Simulation summary

r²SCAN run on Fe3Ni4Ga in I4/mmm finished: net spin moment = 1.40 μB per atom
r²SCAN run on Co3Hf2Ni4 in C2/m, #12 finished: net spin moment = 0.00 μB per atom
r2SCAN+rVV10 run on Sn3SrTe4 in R-3m, #166 finished: net spin moment = 0.00 μB per atom
r²SCAN run on Fe7Ga in I4/mmm finished: net spin moment = 2.23 μB per atom